According to PBEsol ΔSCF on r2SCAN+rVV10 geometries, a surface Si atom (bonded to 3 Si, and to Hf of the adsorbate; 0.1 Å below the adsorbate-free surface's top heavy atom; one of 2 alike) beside intact adsorbed Hf(NEtMe)4 on p(2×2) asymmetric-dimer reconstruction of clean Si(100) (adsorption density 0.42 nm⁻²) (remark: its lab check passed, but had no case like this) has a Si 2p3/2 core-level binding energy (CLBE, from the surface's pre-adsorption vacuum level, aligned to one measured peak) of 103.65 eV and a Si 2p3/2 relative binding energy (substrate line set to zero) of -0.69 eV. At the r2SCAN ΔSCF on r2SCAN+rVV10 geometries level, a Si atom (in SiH2; bonded to 2 H, and to 2 N of the surface) of reacted SiH2I2 (split into SiH2 (on N) and 2 × I (with no bond to the surface)) on (111) surface of TiN with a full NH overlayer where the next nitrogen layer would lie (adsorption density 1.08 nm⁻²) (remark: its lab check passed, but had no case like this; an idealized termination; other products may be lower) shows a Si 2p3/2 core-level binding energy relative to EF (calibrated against one experimental peak) of 100.89 eV. At the HSE06 ΔSCF on r2SCAN+rVV10 geometries level, a Si atom (bonded to 3 C and Cl) of intact adsorbed SiMe3Cl on bare β-Ga2O3 (010) surface (adsorption density 0.73 nm⁻²) (remark: its lab check passed, but had no case like this; the surface is metastable, as it has a lower form; at best metastable, as a reacted form is lower) shows a Si 2p3/2 core-level binding energy (CLBE, from the surface's pre-adsorption vacuum level, aligned to one measured peak) of 107.74 eV. At the RPBE ΔSCF on r2SCAN+rVV10 geometries level, a Si atom (in C8H20N2Si; bonded to 2 N, and to 2 Ir of the surface) of reacted SiH2(NEt2)2 (split into C8H20N2Si (on Ir) and 2 × H (on Ir)) on bare Ir(111) (coverage 0.63 per nm²) (remark: its lab check passed, but had no case like this; other products may be lower) shows a Si 2p3/2 core-level binding energy relative to EF (calibrated against one experimental peak) of 100.30 eV. According to PBEsol ΔSCF on r2SCAN+rVV10 geometries, a Si atom (in C2H6Si; bonded to 2 C, and to 2 Pt of the surface) of the adsorbed product of the step SiMe3* → SiMe2* + Me* (earlier: SiMe3(NMe2) dissociates at its bond to NMe2) on clean (111) surface of platinum (adsorption density 0.94 nm⁻²) (remark: its lab check passed, but had no case like this; the program warned about the relaxation's electronic state; the product may have lower forms) has a Si 2p3/2 core-level binding energy relative to EF (calibrated against one experimental peak) of 99.55 eV. At the r2SCAN ΔSCF on r2SCAN+rVV10 geometries level, a surface Si atom (bonded to 4 Ni and Si, and to Zr of the adsorbate; 0.2 Å above the adsorbate-free surface's top heavy atom) beside intact adsorbed Zr(NMe2)4 on clean (010) face of orthorhombic NiSi (Pnma, shortest axis b) (adsorption density 0.44 nm⁻²) (remark: its lab check passed, but had no case like this; the thin slab distorts; the surface is metastable, as it has a lower form; partly dissociated, with a bond stretched by over 18%) shows a Si 2p3/2 core-level binding energy relative to EF (calibrated against one experimental peak) of 98.62 eV, a Si 2p3/2 relative binding energy (substrate line set to zero) of -0.95 eV, an initial-state term of ΔEB(Si 2p3/2) relative to the substrate line of -0.77 eV and a final-state term of ΔEB(Si 2p3/2) relative to the substrate peak of -0.18 eV. At the PBEsol ΔSCF on r2SCAN+rVV10 geometries level, a Si atom (in F3Si; bonded to 3 F, and to Ge of the surface) of reacted SiF4 (split into F3Si (on Ge) and F (on Si)) on Si0.5Ge0.5(100)-p(2×2) (clean, asymmetric-dimer model) (adsorption density 0.82 nm⁻²) (remark: its lab check passed, but had no case like this; one random arrangement of the alloy; other products may be lower) shows a Si 2p3/2 core-level binding energy (CLBE, from the surface's pre-adsorption vacuum level, aligned to one measured peak) of 107.57 eV and a Si 2p3/2 relative binding energy (substrate line set to zero) of 3.28 eV. According to r2SCAN ΔSCF on r2SCAN+rVV10 geometries, a Si atom (in SiH2; bonded to 2 H, and to 3 Cu of the surface) of the adsorbed product of the step SiH2Cl* → SiH2* + Cl* (earlier: SiH2Cl2 dissociates at its bond to Cl) on clean (111) surface of copper (adsorption density 1.14 nm⁻²) (remark: its lab check passed, but had no case like this; the product may have lower forms) has a Si 2p3/2 core-level binding energy relative to EF (calibrated against one experimental peak) of 99.07 eV. According to r2SCAN ΔSCF on r2SCAN+rVV10 geometries, a Si atom (bonded to 4 I, and to 2 O of the surface) of intact adsorbed SiI4 on amorphous HfO2 surface with OH at an areal density of 6.7 nm⁻² (adsorption density 0.84 nm⁻²) (remark: its lab check passed, but had no case like this; one small patch, and a learned potential made the glass; at best metastable, as a reacted form is lower) has a Si 2p3/2 core-level binding energy (CLBE, from the surface's pre-adsorption vacuum level, aligned to one measured peak) of 107.01 eV. According to PBEsol ΔSCF on r2SCAN+rVV10 geometries, a surface Si atom (bonded to 3 Co and 2 Si, and to N of the adsorbate; 0.1 Å above the adsorbate-free surface's top heavy atom) beside intact adsorbed Al(NMe2)3 on CoSi2(111) without adsorbates, its outer trilayer consisting of one Co plane between two Si planes (adsorption density 0.91 nm⁻²) (remark: its lab check passed, but had no case like this) has a Si 2p3/2 core-level binding energy relative to EF (calibrated against one experimental peak) of 99.64 eV and a Si 2p3/2 relative binding energy (substrate line set to zero) of 0.06 eV. At the r2SCAN ΔSCF on r2SCAN+rVV10 geometries level, a surface Si atom (bonded to Si and 4 Ti, and to Mo of the adsorbate; level with the adsorbate-free surface's top heavy atom; one of 2 alike) beside reacted MoCl5 (split into Cl3Mo (on Si and Ti) and 2 × Cl (on Ti)) on bare C54-TiSi2(001) (coverage 0.64 per nm²) (remark: its lab check passed, but had no case like this; the thin slab distorts; the surface is metastable, as it has a lower form; may be in another magnetic state; other products may be lower) shows a Si 2p3/2 core-level binding energy relative to EF (calibrated against one experimental peak) of 98.77 eV, a Si 2p3/2 relative binding energy (substrate line set to zero) of -0.20 eV, an initial-state term of ΔEB(Si 2p3/2) relative to the substrate line of 0.00 eV and a final-state term of ΔEB(Si 2p3/2) relative to the substrate peak of -0.20 eV. At the PBEsol ΔSCF on r2SCAN+rVV10 geometries level, a Si atom (in C2H6ClO3Si; bonded to O, C and Cl, and to O of the surface) of the adsorbed product of the step O-SiMe2Cl* + O3 → O-SiMeCl(OOOMe)* (earlier: SiMe2Cl2 binds at O-H and loses Cl as HCl) on (101) face of alpha-cristobalite SiO2 carrying 4.9 hydroxyls per square nanometre as single silanols (adsorption density 0.61 nm⁻²) (remark: its lab check passed, but had no case like this; the product may have lower forms) shows a Si 2p3/2 core-level binding energy (CLBE, from the surface's pre-adsorption vacuum level, aligned to one measured peak) of 108.00 eV and a Si 2p3/2 relative binding energy (substrate line set to zero) of -0.40 eV. At the HSE06 ΔSCF on r2SCAN+rVV10 geometries level, a Si atom (bonded to 3 C and Cl) of intact adsorbed SiMe3Cl on clean (1-102)-oriented α-Al2O3 surface (adsorption density 0.82 nm⁻²) (remark: its lab check passed, but had no case like this; at best metastable, as a reacted form is lower) shows a Si 2p3/2 core-level binding energy (CLBE, from the surface's pre-adsorption vacuum level, aligned to one measured peak) of 106.98 eV. According to r2SCAN ΔSCF on r2SCAN+rVV10 geometries, a surface Si atom (bonded to 3 C, and to O of the adsorbate; level with the adsorbate-free surface's top heavy atom) beside reacted EtOH (split into C2H5O (on Si) and H (on C)) on unterminated 4H-SiC(11-20) surface (adsorption density 0.93 nm⁻²) (remark: other products may be lower) has a Si 2p3/2 core-level binding energy (CLBE, from the surface's pre-adsorption vacuum level, aligned to one measured peak) of 105.34 eV, a Si 2p3/2 relative binding energy (substrate line set to zero) of -0.19 eV, an initial-state term of ΔEB(Si 2p3/2) relative to the substrate line of -0.55 eV and a final-state term of ΔEB(Si 2p3/2) relative to the substrate peak of 0.36 eV. According to HSE06 ΔSCF on r2SCAN+rVV10 geometries, a surface Si atom (bonded to 3 N, and to O of the adsorbate; 0.2 Å above the adsorbate-free surface's top heavy atom) beside intact adsorbed MeOH on bare β-Si3N4 (10-10) surface (adsorption density 0.76 nm⁻²) (remark: its lab check passed, but had no case like this) has a Si 2p3/2 core-level binding energy (CLBE, from the surface's pre-adsorption vacuum level, aligned to one measured peak) of 108.49 eV and a Si 2p3/2 relative binding energy (substrate line set to zero) of 1.06 eV. At the r2SCAN ΔSCF on r2SCAN+rVV10 geometries level, a Si atom (in H8NSi3; bonded to 4 H and N) of reacted trisilylamine (split into H8NSi3 (on O and Zn) and H (on Zn)) on hydroxylated wurtzite ZnO(0001), with 5.6 bridging OH per nm² (coverage 0.92 per nm²) (remark: its lab check passed, but had no case like this; the slab has an unscreened polarization field; the slab's own field lowers the top's lines by roughly 0.2 eV against the substrate's; other products may be lower) shows a Si 2p3/2 core-level binding energy (CLBE, from the surface's pre-adsorption vacuum level, aligned to one measured peak) of 104.04 eV. According to HSE06 ΔSCF on r2SCAN+rVV10 geometries, a Si atom (in C4H13N2Si; bonded to H and 2 N, and to O of the surface) of the adsorbed product of the step O-H* + SiH(NMe2)3 → O-SiH(NMe2)2* + HNMe2 on (001)-oriented anatase TiO2 after surface hydroxylation (4.7 × 10¹⁴ terminal OH groups/cm²) (adsorption density 0.78 nm⁻²) (remark: its lab check passed, but had no case like this; the real surface's full reconstruction is left out; the product may have lower forms) has a Si 2p3/2 core-level binding energy (CLBE, from the surface's pre-adsorption vacuum level, aligned to one measured peak) of 106.89 eV. At the PBEsol ΔSCF on r2SCAN+rVV10 geometries level, a Si atom (in H4Si2; bonded to 2 H and Si, and to N of the surface; one of 2 alike) of reacted Si2H6 (split into H4Si2 (on N) and 2 × H (on Al)) on bare (10-10) face of AlN (adsorption density 1.08 nm⁻²) (remark: its lab check passed, but had no case like this; other products may be lower) shows a Si 2p3/2 core-level binding energy (CLBE, from the surface's pre-adsorption vacuum level, aligned to one measured peak) of 106.15 eV.